According to r2SCAN, an O atom (bonded to 3 In; 3.28 Å from the defect) at interstitial H (charge -1; as a hydroxyl; nearest metals Zn at 2.4 Å, Zn at 2.4 Å, Zn at 2.5 Å, Zn at 2.5 Å and Ga at 2.6 Å) in low-density a-InGaZnO4 (ρ = 4.75 g/cm³) (remark: not checked against measurements; a learned potential made the glass; it may ionize in a larger cell; metals trap two of the electrons, and in HSE06 such forms are almost never as stable as charge +1; without the cell's charged background, about 0.2 eV higher per unit of positive charge; with the core hole its sign may differ) has an initial-state O 1s binding-energy shift (relative to its element's mean in the defect-free film) of -0.33 eV and an initial-state O 1s binding-energy shift (relative to the same atom without the defect) of -0.36 eV.